## La2Au3ZnGa4 in P-4m2, germanium at the gallium position (site 1 of 3), sublattice concentration 1/16
PET-OMat-S (machine-learned potential) results
energy of substitution: 0.1 eV

## HfPd9Sn2 in P4/mmm, zinc at the tin position, sublattice concentration 1/4
vdW-DF2 results
remark: doubtful: it includes the strain energy of another functional's geometry
energy of substitution: 0.0 eV

## Al4AsSb3 in I-42m, tin at the aluminum position (site 1 of 2), sublattice concentration 1/16
LAK results
remark: doubtful: it includes the strain energy of another functional's geometry
energy of substitution: 1.4 eV

## In4Ga4Se7Te in Pm, zinc at the indium position (site 1 of 4), sublattice concentration 1/8
DFT-LDA results
remark: doubtful: it includes the strain energy of another functional's geometry
energy of substitution: 0.7 eV

## Hf2ZrSnSe8 in P3m1, bismuth at the tin position, sublattice concentration 1/4
r2SCAN+rVV10 results
remark: doubtful: it includes the strain energy of another functional's geometry
energy of substitution: 1.1 eV

## InClBr2 in P1, I substituting for Cl (site 2 of 2), 1 in 8
r2SCAN+D3(BJ) results
energy of substitution: 0.8 eV

## Sn2GeSi2 in P1, gallium at the tin position (site 2 of 4), sublattice concentration 1/12
hybrid DFT (HSE06) results
remark: doubtful: it includes the strain energy of another functional's geometry
energy of substitution: 0.3 eV

## monoclinic zinc molybdenum oxide, iron at the zinc position, sublattice concentration 1/4
hybrid DFT (HSE06) results
energy of substitution: -0.3 eV

## PtAu2Zn in P4/mmm, Ni substituting for Au, 1 in 16
AM05 results
remark: doubtful: it includes the strain energy of another functional's geometry
energy of substitution: 0.1 eV

## GeBi4Te7 in P-3m1, niobium at the bismuth position (site 2 of 2), sublattice concentration 1/12
r2SCAN+rVV10 results
energy of substitution: 0.3 eV

## Hf6PtSe2 in P31m, phosphorus at the selenium position, sublattice concentration 1/12
hybrid DFT (HSE06) results
remark: doubtful: it includes the strain energy of another functional's geometry
energy of substitution: -1.0 eV

## Nb13Rh3 in Amm2, platinum at the rhodium position (next to 11 Nb and 3 Rh), sublattice concentration 1/6
TM results
remark: doubtful: it includes the strain energy of another functional's geometry
energy of substitution: -0.3 eV

## Sc3Pt2Al in C2/m, cadmium at the aluminum position, sublattice concentration 1/6
PET-MAD-S 1.6 (machine-learned potential) results
energy of substitution: 0.6 eV

## ZrPdSi in Pnma, In substituting for Pd, 1 in 8
rev-vdW-DF2 results
remark: doubtful: it includes the strain energy of another functional's geometry
energy of substitution: 2.5 eV

## A15 Mo3Si in Pm-3n, Pd substituting for Si, 1 in 8
hybrid DFT (HSE06) results
energy of substitution: 1.6 eV

## V7Rh in Im-3m, Au substituting for Rh, 1 in 4
TM results
remark: doubtful: it includes the strain energy of another functional's geometry
energy of substitution: 1.2 eV